Simulation summary

Q: What does r2SCAN give for Cu substituting for Rh at the Σ3 (112)[11̄0] symmetric tilt grain boundary in RhAl with the CsCl structure (lowest-energy site, one solute atom per 0.87 nm²)?
A: The distance between the copper solute and its closest aluminum neighbor is 2.52 Å, the distance between the copper solute and its closest rhodium neighbor is 2.65 Å, the Bader partial charge of the Cu impurity atom is -0.75 e and the Voronoi volume VV of solute Cu is 13.7 Å3.

Task: estimate the r2SCAN result for Cu at the Σ3 symmetric tilt boundary with (111) boundary plane and [11̄0] tilt axis in fcc Al (lowest-energy site, one solute atom per 0.83 nm²).
Answer: distance between the copper solute and its closest aluminum neighbor 2.78 Å, Bader partial charge of the Cu impurity atom -0.82 e and Voronoi volume VV of solute Cu 15.3 Å3

Q: What does r2SCAN give for Cu substituting for Al at the Σ3 (112)[11̄0] symmetric tilt grain boundary in IrAl with the CsCl structure (lowest-energy site, one solute atom per 0.88 nm²)?
A: The distance between the copper solute and its closest aluminum neighbor is 2.44 Å, the distance between the copper solute and its closest iridium neighbor is 2.60 Å, the Bader partial charge of the Cu impurity atom is 0.07 e and the Voronoi volume VV of solute Cu is 14.1 Å3.

Task: estimate the r2SCAN result for copper substituted for aluminum at the symmetrical Σ11 (113)[11̄0] tilt boundary in Al₃Sc with the L1_2 structure (lowest-energy site, one solute atom per 1.11 nm²).
Answer: distance between the copper solute and its closest aluminum neighbor 2.61 Å, distance between the copper solute and its closest scandium neighbor 2.90 Å, Bader partial charge of the Cu impurity atom -0.99 e and Voronoi volume VV of solute Cu 16.6 Å3

Task: estimate the r2SCAN result for Cu substituting for Ru at the Σ3 (111)[11̄0] symmetric tilt grain boundary in RuAl with the CsCl structure (lowest-energy site, one solute atom per 0.62 nm²).
Answer: distance between the copper solute and its closest aluminum neighbor 2.46 Å, distance between the copper solute and its closest ruthenium neighbor 2.46 Å, Bader partial charge of the Cu impurity atom -0.98 e and Voronoi volume VV of solute Cu 13.1 Å3

Q: What does r2SCAN give for NiAl (CsCl prototype), Σ5 (310)[001] symmetric tilt GB, Cu on Al site (lowest-energy site, one solute atom per 0.78 nm²)?
A: The distance between the copper solute and its closest aluminum neighbor is 2.40 Å, the distance between the copper solute and its closest nickel neighbor is 2.47 Å and the Voronoi volume VV of solute Cu is 12.8 Å3.